Calculated properties

With HSE06 hybrid DFT, we obtain for Ra₂LaTaO₆ (radium lanthanum tantalum oxide) (I4/m, tetragonal) a net magnetic moment of 0.00 μB per atom.

With r²SCAN linear response, Monte Carlo, we obtain for MoBe₂Si₂N₅ (P3m1, trigonal) (transition: Curie) a Curie temperature by linear response of 181 K.

Calculations on Na₂Ba₂V₃F₁₂ (sodium barium vanadium fluoride) (P3̄, trigonal) with r²SCAN+U yield a largest atomic moment of 2.24 μB, a magnetisation of 0.00 T and a lead of parallel spins over the best other order of -99.4 meV per magnetic atom.

With HSE06 hybrid DFT, we obtain for K₂TlLu₃O₆ (potassium thallium lutetium oxide) (C2/m, monoclinic) a net magnetic moment of 0.00 μB per atom.

With DFT (PBE), we obtain for K₂MnI₆ (potassium manganese iodide) (P2₁/c, monoclinic) a formation energy of -0.81 eV per atom.

With r2SCAN meta-GGA, we obtain for CaZrIr4Si4 (P4/mmm) a volume of 16.0 Å³ per atom.

With r2SCAN meta-GGA, we obtain for LiFe₆Ge₄ (lithium iron germanide) (R3̄m, rhombohedral) a density of 7.27 g/cm³, an energy above competing phases of -1 meV/atom, a cohesive energy of 4.21 eV/atom and a states at Fermi level of 0.34 per eV per atom. As measured, LiFe6Ge4 (monoclinic, C2/m) has a density of 7.1 g/cm³ (directly measured, not X-ray density).

With DD-r²SCANH, we obtain for Sc₂Mg₃Si₃O₁₂ (Ia3̄d, cubic) a calculated band gap of 8.23 eV.

Calculations on Ta3Co2Ni4Ga3 (I4/mmm) (no spin) with r2SCAN meta-GGA yield a volume of 12.9 Å³ per atom.

With r2SCAN meta-GGA, we obtain for LiNiO2 (C2/m) (species: O2, start: crystal) (remark: the crystal is unstable) an energy to give off O2 of 3.11 eV per molecule.

With r2SCAN meta-GGA, we obtain for B₅CN (C2, monoclinic) a net magnetic moment of 0.00 μB per atom.

With r²SCAN with spin-orbit coupling, we obtain for Cs2AgBiI6 (P-3m1) a spin splitting at the valence edge in r2SCAN of 0.000 meV, a Rashba coefficient of the valence edge in r2SCAN of 0.00 eV Å, a spin splitting at the conduction edge in r2SCAN of 0.000 meV, a Rashba coefficient of the conduction edge in r2SCAN of 0.00 eV Å and a valley splitting of the valence edge in r2SCAN of 0.000 meV.